Simulation summary

Au7Ni2 in P-31m / r2SCAN / calculated E_gap 0.0 eV